{"compound": "the gas-phase dissociation GaMe2(OtBu) → GaMe(OtBu) + CH3", "method": "ωB97M-V//ωB97X-D3(BJ)", "remark": "not checked against measurements", "energy required to break the bond at T = 0 K [eV]": 3.17}
{"compound": "gas-phase dissociation Zr(NH2)(NMe2)2 → Zr(NH2)(NMe2) + NMe2", "method": "ωB97M-V//ωB97X-D3(BJ)", "remark": "not checked against measurements; a ground state's spin is unsure; spin-contaminated", "energy required to break the bond at T = 0 K [eV]": 3.93}
{"compound": "the gas-phase dissociation SnH2Me2 → SnH2Me + CH3", "method": "B2GP-PLYP-D3(BJ)//ωB97X-D3(BJ)", "remark": "not checked against measurements", "energy required to break the bond at T = 0 K [eV]": 2.90}
{"compound": "the gas-phase dissociation TiCpH3 → TiCpH2 + H", "method": "ωB97M-V//ωB97X-D3(BJ)", "remark": "not checked against measurements", "energy required to break the bond at T = 0 K [eV]": 2.28}
{"compound": "F atom loss from gaseous IrF(CO)2 to form Ir(CO)2", "method": "B2GP-PLYP-D3(BJ)//ωB97X-D3(BJ)", "remark": "not checked against measurements", "energy required to break the bond at T = 0 K [eV]": 4.73}
{"compound": "loss of NH3 from AlH(NH3) to give AlH in the gas phase", "method": "r2SCAN-D4//ωB97X-D3(BJ)", "remark": "not checked against measurements", "energy required to break the bond at T = 0 K [eV]": 0.60}
{"compound": "gas-phase dissociation Mg(OH)(OEt) → Mg(OEt) + OH", "method": "CCSD(T)//ωB97X-D3(BJ)", "remark": "not checked against measurements", "energy required to break the bond at T = 0 K [eV]": 4.71}
{"compound": "F atom loss from gaseous CF2ICF2I to form CF2ICFI", "system": "parent molecule: tetrafluoro-1,2-diiodoethane", "method": "CCSD(T)//ωB97X-D3(BJ)", "remark": "not checked against measurements", "energy required to break the bond at T = 0 K [eV]": 4.80}
{"compound": "gas-phase dissociation Mo(NtBu)2(NH2)2 → Mo(NtBu)2(NH2) + NH2", "method": "ωB97M-V//ωB97X-D3(BJ)", "remark": "not checked against measurements", "energy required to break the bond at T = 0 K [eV]": 3.55}
{"compound": "gas-phase dissociation Hdmae → (CH3)2NCH2CH2 + OH", "system": "parent molecule: 2-dimethylaminoethanol", "method": "CCSD(T)//ωB97X-D3(BJ)", "remark": "not checked against measurements", "energy required to break the bond at T = 0 K [eV]": 4.06}
{"compound": "the gas-phase dissociation SF5Cl → SF5 + Cl", "method": "ωB97M-V//ωB97X-D3(BJ)", "remark": "not checked against measurements", "energy required to break the bond at T = 0 K [eV]": 2.50}
{"compound": "gas-phase dissociation GeH3(SiMe3) → GeH2(SiMe3) + H", "method": "ωB97M-V//ωB97X-D3(BJ)", "remark": "not checked against measurements", "energy required to break the bond at T = 0 K [eV]": 3.42}
{"compound": "gas-phase dissociation SnMe3Br → SnMe2Br + CH3", "method": "PBE0-D3(BJ)//ωB97X-D3(BJ)", "remark": "not checked against measurements", "energy required to break the bond at T = 0 K [eV]": 2.83}
{"compound": "gas-phase dissociation nBuOH → CH3CH2CH2CH2O + H", "system": "parent molecule: 1-butanol", "method": "r2SCAN-D4//ωB97X-D3(BJ)", "remark": "not checked against measurements", "energy required to break the bond at T = 0 K [eV]": 4.12}
{"compound": "H atom loss from gaseous WH3 to form WH2", "method": "r2SCAN-D4//ωB97X-D3(BJ)", "remark": "not checked against measurements", "energy required to break the bond at T = 0 K [eV]": 2.89}
{"compound": "the gas-phase dissociation HfH3Cl → HfH3 + Cl", "method": "PBE0-D3(BJ)//ωB97X-D3(BJ)", "remark": "not checked against measurements", "energy required to break the bond at T = 0 K [eV]": 5.54}
{"compound": "gas-phase dissociation RuEt(CO)2 → Ru(CO)2 + C2H5", "method": "CCSD(T)//ωB97X-D3(BJ)", "remark": "not checked against measurements", "energy required to break the bond at T = 0 K [eV]": 2.49}
{"compound": "homolytic cleavage of the Sr–I bond in gaseous SrI", "method": "ωB97M-V//ωB97X-D3(BJ)", "remark": "not checked against measurements; the neutral has a lower form", "energy required to break the bond at T = 0 K [eV]": 2.70}
{"compound": "gas-phase dissociation Si(SiMe3)F3 → Si(SiMe3)F2 + F", "method": "ωB97M-V//ωB97X-D3(BJ)", "remark": "not checked against measurements", "energy required to break the bond at T = 0 K [eV]": 6.84}
{"compound": "O atom loss from gaseous ReO2Cl3 to form ReOCl3", "method": "ωB97M-V//ωB97X-D3(BJ)", "remark": "not checked against measurements", "energy required to break the bond at T = 0 K [eV]": 4.20}
{"compound": "gas-phase dissociation Ta(SiMe3)Cl4 → TaCl4 + SiMe3", "method": "ωB97M-V//ωB97X-D3(BJ)", "remark": "not checked against measurements", "energy required to break the bond at T = 0 K [eV]": 2.10}
{"compound": "gas-phase dissociation TaCl5(PMe3) → TaCl5 + PMe3", "method": "PBE0-D3(BJ)//ωB97X-D3(BJ)", "remark": "not checked against measurements", "energy required to break the bond at T = 0 K [eV]": 1.49}
{"compound": "the gas-phase dissociation SiH3O → Si(O)H2 + H", "system": "parent molecule: siloxy radical", "method": "B2GP-PLYP-D3(BJ)//ωB97X-D3(BJ)", "remark": "not checked against measurements", "energy required to break the bond at T = 0 K [eV]": 1.14}
{"compound": "the gas-phase dissociation SiF(NH2)3 → Si(NH2)3 + F", "method": "PBE0-D3(BJ)//ωB97X-D3(BJ)", "remark": "not checked against measurements", "energy required to break the bond at T = 0 K [eV]": 6.77}
{"compound": "Br atom loss from gaseous NbBr3 to form NbBr2", "method": "PBE0-D3(BJ)//ωB97X-D3(BJ)", "remark": "not checked against measurements", "energy required to break the bond at T = 0 K [eV]": 3.67}
{"compound": "gas-phase dissociation Mo(NtBu)Br → MoBr + NtBu", "method": "PBE0-D3(BJ)//ωB97X-D3(BJ)", "remark": "not checked against measurements", "energy required to break the bond at T = 0 K [eV]": 4.44}
{"compound": "gas-phase dissociation CH2=CMeCOOMe → CH3C(CH2)CO + OCH3", "system": "parent molecule: methyl methacrylate", "method": "B2GP-PLYP-D3(BJ)//ωB97X-D3(BJ)", "remark": "not checked against measurements", "energy required to break the bond at T = 0 K [eV]": 4.12}
{"compound": "gas-phase dissociation Sb(vinyl)Cl2 → Sb(vinyl)Cl + Cl", "method": "ωB97M-V//ωB97X-D3(BJ)", "remark": "not checked against measurements", "energy required to break the bond at T = 0 K [eV]": 3.35}
{"compound": "gas-phase dissociation GeMe3(OCH2CF3) → GeMe2(OCH2CF3) + CH3", "method": "ωB97M-V//ωB97X-D3(BJ)", "remark": "not checked against measurements", "energy required to break the bond at T = 0 K [eV]": 3.44}
{"compound": "the gas-phase dissociation CHF2CF2CHF2 → CHF2CF2CHF + F", "system": "parent molecule: 1,1,2,2,3,3-hexafluoropropane", "method": "r2SCAN-D4//ωB97X-D3(BJ)", "remark": "not checked against measurements", "energy required to break the bond at T = 0 K [eV]": 4.83}
{"compound": "Cl atom loss from gaseous ZnCl2 to form ZnCl", "method": "r2SCAN-D4//ωB97X-D3(BJ)", "remark": "not checked against measurements", "energy required to break the bond at T = 0 K [eV]": 4.36}
{"compound": "the gas-phase dissociation AgCl(CO) → Ag(CO) + Cl", "method": "B2GP-PLYP-D3(BJ)//ωB97X-D3(BJ)", "remark": "not checked against measurements", "energy required to break the bond at T = 0 K [eV]": 4.19}